First-principles data

- rhombohedral ordered Mg₀.₅Cd₀.₅S (#160), -2% biaxial strain in the (0001) plane: PBE mean electron mass 0.20 m_e
- Ti2C (Fd-3m), -0.8% biaxial strain in the (110) plane: PET-MAD-S 1.6 (machine-learned potential) energy relative to the unstrained cell 1.631 meV/atom, mean in-plane stress, positive in tension -2.494 GPa
- GeSi7 (P-4m2): r2SCAN shear modulus (Hill average) 67.81 GPa, Young's modulus (Hill average) 164.1 GPa, elastic constant C11 192.9 GPa, elastic constant C12 30.56 GPa, elastic constant C13 59.45 GPa
- HfTiSi2 (P21/m), +1.6% biaxial strain in the (001) plane: PBEsol longest distance from Ti to its first shell of neighbours 2.838 Å, strain normal to the (001) plane -1.320 %